Calculated properties

With DFT-PBEsol, we obtain for Ba2CaSe3 in P-3m1 a lowest q = 0 optical phonon frequency ν_opt (minus sign if imaginary) of 63.43 cm⁻¹, a one-third of the trace of the high-frequency dielectric tensor of 5.717, a mean long-wavelength refractive index of 2.391 and an optical birefringence (extraordinary minus ordinary) of 0.018. With DFT (LDA), we obtain for Cs2Sn2O5 in C2/m (remark: doubtful) an orientationally averaged effective hole mass (harmonic average) of 5.186 m0. With r²SCAN+D3(BJ), we obtain for ordered Hf0.5Ti0.5Te2 in P-1 an E_f of -0.90 eV atom⁻¹. With SevenNet-l3i5 (machine-learned potential), we obtain for RbScSSe in R3m (same cell size and shape as KScSSe) a bulk modulus K of 58 GPa. With WC, we obtain for BaNi2Zn3 in Cmcm ([001]–[010] shear strain: +3.38%) a density of electronic states g(E) within roughly 0.4 eV on either side of the Fermi level of 0.583 states/eV per atom. Calculations on IrRhIn4 in P4/mmm with PET-OMAD-S (machine-learned potential) (remark: without LO-TO splitting) yield an ω_max(Γ) of 179 cm⁻¹. With PBE0, we obtain for GaBN2 in Aem2 a calculated energy band gap of 4.69 eV. Calculations on Al3Cu4 in I4/mmm with LDA (VWN) yield a density of electronic states g(E) within roughly 0.2 eV on either side of the Fermi level of 0.197 states/eV per atom. Calculations on HfPt2NiGe2 in P-4m2 with DFT-PBEsol yield a V/N of 16.0 Å³ per atom. With DFT (LDA), we obtain for Ag2InGaO4 in P-3m1 (remark: doubtful: it includes the strain energy of another functional's geometry) an E_f of -1.34 eV atom⁻¹. Calculations on Ta4Mo3Ir in Pmmm with DFT (LDA) yield a density of electronic states g(E) within roughly 0.2 eV on either side of the Fermi level of 0.561 states/eV per atom. Calculations on BeZnSe2 in Cm with DFT-HSE06 yield an a-axis lattice constant of 12.66 angstrom, a cell length b of 3.815 angstrom, a lattice parameter c of 6.679 angstrom, a ρ of 4.850 g/cc, an average nearest-neighbor distance ⟨dNN⟩ of 2.289 angstrom and a cell angle beta (conventional cell) of 99.54 degrees.